Relaxed structures from a DFT study of the reaction PH3(g) + CH3* → PH2* + CH4(g) (exchange with a surface group; the molecule's H atom bonds to the surface group's C atom, and the rest of the molecule stays on the surface) at a surface In atom on otherwise clean InAs(110)

They can include metastable forms and reference structures, such as a clean host or a free molecule. Learned potentials proposed many of the starting structures, and made any amorphous part.

A slab (As30CH19In30P), relaxed in r2SCAN+rVV10 with the first 24 atoms held:
81
Lattice="12.9031 0 0 0 12.1652 0 0 0 27.5" pbc="T T F"
H 0 1.01 6
H 4.301 1.01 6
H 8.602 1.01 6
H 0 7.093 6
H 4.301 7.093 6
H 8.602 7.093 6
H 2.151 3.679 6.18
H 6.452 3.679 6.18
H 10.753 3.679 6.18
H 2.151 9.761 6.18
H 6.452 9.761 6.18
H 10.753 9.761 6.18
In 0 0 7.429
In 4.301 0 7.429
In 8.602 0 7.429
As 2.151 4.562 7.429
As 6.452 4.562 7.429
As 10.753 4.562 7.429
In 0 6.083 7.429
In 4.301 6.083 7.429
In 8.602 6.083 7.429
As 2.151 10.645 7.429
As 6.452 10.645 7.429
As 10.753 10.645 7.429
In 2.155 2.942 9.52
In 6.452 2.954 9.537
In 10.751 2.953 9.54
In 2.159 9.029 9.536
In 6.445 9.025 9.531
In 10.752 9.029 9.532
As 0 1.426 9.608
As 4.306 1.423 9.609
As 8.601 1.432 9.599
As 0.004 7.512 9.602
As 4.301 7.496 9.62
As 8.6 7.507 9.61
As 6.456 4.434 11.725
As 10.747 4.435 11.734
As 2.156 4.45 11.686
In 8.6 5.975 11.734
In 12.894 5.962 11.709
As 2.158 10.51 11.732
As 6.467 10.512 11.719
As 10.742 10.523 11.716
In 0 12.039 11.715
In 4.314 12.037 11.716
In 8.6 12.067 11.717
In 4.317 5.972 11.76
In 2.167 2.907 13.827
As 0.004 7.537 13.817
As 4.324 1.417 13.869
As 12.891 1.439 13.857
As 8.581 1.456 13.852
As 4.316 7.447 13.924
As 8.594 7.498 13.896
In 2.201 9.016 13.948
In 6.419 9.023 13.93
In 10.741 9.04 13.929
In 6.431 3.022 13.981
In 10.742 2.977 13.969
In 8.575 11.638 15.526
In 12.888 11.618 15.528
In 8.585 5.513 15.604
In 4.311 11.601 15.559
In 12.749 5.765 15.713
As 2.229 4.605 15.847
In 4.565 6.024 16.158
As 10.731 10.347 16.249
As 6.469 4.211 16.314
As 10.745 4.233 16.308
As 2.133 10.342 16.263
As 6.458 10.311 16.268
H 2.058 3.653 17.012
H 3.798 8.151 17.736
P 0.221 7.335 17.945
C 4.339 7.231 17.961
H 12.423 8.547 18.122
H 1.534 7.769 18.208
H 5.327 7.485 18.345
H 3.801 6.656 18.716
H 12.834 6.712 19.179

A slab (As30CH19In30P), relaxed in r2SCAN+rVV10 with the first 24 atoms held:
81
Lattice="12.9031 0 0 0 12.1652 0 0 0 27.5" pbc="T T F"
H 0 1.01 6
H 4.301 1.01 6
H 8.602 1.01 6
H 0 7.093 6
H 4.301 7.093 6
H 8.602 7.093 6
H 2.151 3.679 6.18
H 6.452 3.679 6.18
H 10.753 3.679 6.18
H 2.151 9.761 6.18
H 6.452 9.761 6.18
H 10.753 9.761 6.18
In 0 0 7.429
In 4.301 0 7.429
In 8.602 0 7.429
As 2.151 4.562 7.429
As 6.452 4.562 7.429
As 10.753 4.562 7.429
In 0 6.083 7.429
In 4.301 6.083 7.429
In 8.602 6.083 7.429
As 2.151 10.645 7.429
As 6.452 10.645 7.429
As 10.753 10.645 7.429
In 2.151 2.942 9.518
In 6.447 2.951 9.537
In 10.755 2.951 9.539
In 2.161 9.032 9.538
In 6.45 9.026 9.53
In 10.742 9.031 9.533
As 0 1.421 9.61
As 4.3 1.421 9.609
As 8.601 1.434 9.599
As -0.001 7.519 9.6
As 4.302 7.5 9.618
As 8.6 7.502 9.609
As 6.453 4.434 11.722
As 10.752 4.435 11.733
As 2.157 4.457 11.679
In 8.599 5.968 11.732
In 12.895 5.971 11.705
As 2.15 10.5 11.743
As 6.462 10.514 11.717
As 10.737 10.522 11.719
In 4.305 12.032 11.715
In 12.9 12.035 11.72
In 8.596 12.07 11.717
In 4.321 5.978 11.756
As 8.566 1.472 13.848
In 2.17 2.897 13.809
As 12.9 7.554 13.832
As 4.333 1.416 13.862
As 12.884 1.439 13.858
As 4.324 7.435 13.929
As 8.586 7.48 13.878
In 6.43 9.017 13.922
In 10.712 9.04 13.932
In 6.421 3.049 13.992
In 10.727 2.976 13.966
In 2.221 9.012 13.968
In 12.71 5.619 15.534
In 0.026 11.613 15.528
In 8.611 11.655 15.518
In 4.308 11.605 15.558
As 2.21 4.603 15.848
In 8.551 5.653 15.771
In 4.56 6.018 16.177
As 6.483 10.338 16.244
As 10.758 10.358 16.244
As 6.45 4.203 16.322
As 10.709 4.228 16.316
As 2.157 10.325 16.286
H 1.987 3.626 16.984
H 4.817 8.206 17.805
C 4.256 7.278 17.925
P 8.451 7.323 17.964
H 3.198 7.522 18.017
H 9.189 8.527 18.005
H 7.198 7.791 18.408
H 4.588 6.758 18.825
H 8.906 6.729 19.16

A slab (As30CH19In30P), relaxed in r2SCAN+rVV10 with the first 24 atoms held:
81
Lattice="12.9031 0 0 0 12.1652 0 0 0 27.5" pbc="T T F"
H 0 1.01 6
H 4.301 1.01 6
H 8.602 1.01 6
H 0 7.093 6
H 4.301 7.093 6
H 8.602 7.093 6
H 2.151 3.679 6.18
H 6.452 3.679 6.18
H 10.753 3.679 6.18
H 2.151 9.761 6.18
H 6.452 9.761 6.18
H 10.753 9.761 6.18
In 0 0 7.429
In 4.301 0 7.429
In 8.602 0 7.429
As 2.151 4.562 7.429
As 6.452 4.562 7.429
As 10.753 4.562 7.429
In 0 6.083 7.429
In 4.301 6.083 7.429
In 8.602 6.083 7.429
As 2.151 10.645 7.429
As 6.452 10.645 7.429
As 10.753 10.645 7.429
In 2.15 2.943 9.52
In 6.447 2.951 9.535
In 10.755 2.952 9.54
In 2.162 9.031 9.537
In 6.448 9.026 9.531
In 10.742 9.031 9.531
As 0 1.42 9.611
As 4.3 1.421 9.609
As 8.601 1.434 9.599
As -0.001 7.521 9.599
As 4.302 7.499 9.618
As 8.6 7.502 9.61
As 6.451 4.44 11.717
As 10.75 4.439 11.731
As 2.151 4.461 11.679
In 8.597 5.972 11.735
In 12.892 5.977 11.706
As 2.154 10.495 11.744
As 6.462 10.511 11.721
As 10.738 10.52 11.717
In 0.002 12.03 11.718
In 4.305 12.031 11.714
In 8.597 12.066 11.712
In 4.317 5.98 11.76
As 4.327 1.436 13.846
As 8.566 1.469 13.84
In 2.158 2.905 13.811
As 12.897 7.556 13.839
As 12.885 1.427 13.857
As 4.324 7.434 13.937
As 8.584 7.474 13.89
In 6.427 9.019 13.933
In 10.705 9.038 13.929
In 10.732 2.964 13.952
In 6.428 3.053 13.981
In 2.22 9.013 13.975
In 12.715 5.615 15.535
In 0.003 11.604 15.534
In 4.285 11.64 15.547
In 8.592 11.658 15.518
In 8.578 5.627 15.773
As 2.218 4.606 15.853
In 4.58 6.011 16.179
As 10.731 10.349 16.247
As 6.448 10.367 16.241
As 6.466 4.191 16.318
As 10.73 4.197 16.308
As 2.15 10.338 16.287
H 1.989 3.628 16.986
C 4.293 7.244 17.947
P 8.6 7.304 17.949
H 3.315 7.723 17.901
H 7.733 8.421 17.94
H 5.058 8.023 17.98
H 9.794 7.939 18.348
H 4.36 6.625 18.842
H 8.224 6.721 19.178

A slab (As30H15In30P), relaxed in r2SCAN+rVV10 with the first 24 atoms held:
76
Lattice="12.9031 0 0 0 12.1652 0 0 0 27.5" pbc="T T F"
H 0 1.01 6
H 4.301 1.01 6
H 8.602 1.01 6
H 0 7.093 6
H 4.301 7.093 6
H 8.602 7.093 6
H 2.151 3.679 6.18
H 6.452 3.679 6.18
H 10.753 3.679 6.18
H 2.151 9.761 6.18
H 6.452 9.761 6.18
H 10.753 9.761 6.18
In 0 0 7.429
In 4.301 0 7.429
In 8.602 0 7.429
As 2.151 4.562 7.429
As 6.452 4.562 7.429
As 10.753 4.562 7.429
In 0 6.083 7.429
In 4.301 6.083 7.429
In 8.602 6.083 7.429
As 2.151 10.645 7.429
As 6.452 10.645 7.429
As 10.753 10.645 7.429
In 2.152 2.94 9.517
In 6.449 2.95 9.537
In 10.757 2.95 9.535
In 2.14 9.034 9.539
In 6.458 9.032 9.533
In 10.759 9.027 9.533
As 0.002 1.42 9.611
As 4.303 1.419 9.611
As 8.603 1.434 9.598
As 0.001 7.499 9.618
As 4.301 7.52 9.599
As 8.604 7.506 9.608
As 6.453 4.437 11.727
As 10.751 4.435 11.721
As 2.147 4.455 11.678
In 4.308 5.972 11.704
In 8.607 5.972 11.729
As 2.148 10.501 11.742
As 6.47 10.523 11.716
As 10.743 10.511 11.722
In 4.303 12.03 11.72
In 12.896 12.035 11.72
In 8.612 12.069 11.715
In 12.886 5.974 11.754
As 8.639 1.464 13.85
In 2.142 2.891 13.805
As 4.302 7.557 13.827
As 4.315 1.418 13.864
As 12.877 1.42 13.868
In 6.466 2.951 13.942
As 8.613 7.501 13.887
As 12.884 7.451 13.917
In 10.78 9.034 13.944
In 6.477 9.056 13.94
In 10.783 3.038 13.986
In 2.087 9.026 13.977
In 4.494 5.629 15.536
In 4.29 11.593 15.548
In 8.596 11.647 15.529
In 8.637 5.527 15.598
In 12.895 11.609 15.57
As 2.097 4.593 15.828
In 12.667 6.033 16.152
As 6.488 4.21 16.3
As 10.753 4.231 16.326
As 2.142 10.323 16.296
As 6.46 10.337 16.262
As 10.726 10.342 16.261
H 2.306 3.632 16.978
H 12.249 8.368 17.929
P 0.32 7.376 18.229
H 12.303 6.62 19.01
